First-principles data

At the r²SCAN+U with independent particles and HSE06's gap, where absorption reaches 1 per μm level, MnTi(BO3)2 (R-3) (gap: HSE06, wavelength: 589, thickness: 500) shows a photon energy at which absorption reaches 1 per μm of 3.40 eV.

According to HSE06 hybrid DFT, HgAu2S2 (P2_12_12_1) has a computed band gap of 1.62 eV.

According to r2SCAN meta-GGA, Ru2Rh3 (P-3m1) has an energy of formation of 0.00 eV/atom.

At the r²SCAN+rVV10 level, Rb2AgCoCl6 (Fm-3m) shows a density of 3.87 g/cm³, an energy above competing phases of 8 meV/atom and a cohesive energy of 3.24 eV/atom.

At the anisotropic Eliashberg theory in PBEsol level, Heusler Ru2TiAl (Fm-3m) shows a superconducting temperature by anisotropic Eliashberg theory of 1.8 K.

According to r²SCAN+U, Na5Cr3O8 (C2) has a net moment of 0.44 μB/atom.

According to DFT (PBE), Hf5OsSb2 (I4/mcm) has a volume of 21.4 Å³/atom.

According to r2SCAN meta-GGA, CsMnPO4 (P-3) has a largest atomic moment of 4.00 μB, a magnetisation of 0.00 T and a lead of parallel spins over the best other order of -5 meV per magnetic atom.